Computed values

HISS gives Hf on Ga's site next to a vacancy of Ga in beta-Ga2O3 (space group C2/m) (on the Ga site with 4 O neighbours at a mean 1.84 Å and the Ga site with 4 O neighbours at a mean 1.84 Å, net spin 2 μB at charge 0 and 1 μB at charge -1) (remark: it has rearranged away from the named sites; one charge is never the lowest (negative U); the host also self-traps holes; such values missed their lab check) a vertical luminescence energy for valence-band hole capture, initial defect charge -1 of 1.15 eV and an optical ionization energy (vertical) for hole detrapping from charge 0 of 4.03 eV.

r²SCAN gives the 36 In atoms in non-crystalline In–Ga–Zn oxide with [In]:[Ga]:[Zn] = 3:2:1 (defect-free, melt-quenched sample 8) (remark: not checked against measurements; a learned potential made the glass) an initial-state ΔBE(In 1s), avg. of the 14 atoms bonded to 5 O vs. avg. of all In of 0.10 eV and an initial-state ΔBE(In 1s), avg. of the 21 atoms bonded to 6 O vs. avg. of all In of -0.07 eV.